Calculated properties

* LaRh2In4 (space group Pnma): r2SCAN g(E$_{F}$) 0.61 per eV per atom
* CaY$_{2}$Cu$_{4}$Ga$_{2}$ (space group C2/m): r2SCAN g(E$_{F}$) 0.52 per eV per atom
* FeCo$_{3}$Sb$_{12}$ (space group R$\bar{3}$): r2SCAN g(E$_{F}$) 0.005 per eV per atom
* ScTiN (space group Pnma): r2SCAN g(E$_{F}$) 0.51 per eV per atom
* Y$_{2}$Pt$_{7}$Al$_{12}$ (space group P$\bar{6}$): r2SCAN g(E$_{F}$) 0.19 per eV per atom
* V$_{4}$Ru$_{5}$Zn (space group P4/mmm): r2SCAN g(E$_{F}$) 0.73 per eV per atom
* YScIn$_{2}$ (space group P4/mmm): r2SCAN g(E$_{F}$) 0.60 per eV per atom
* Ag2SnAsTe4 (space group P2/m): r²SCAN+rVV10 g(E$_{F}$) 0.20 per eV per atom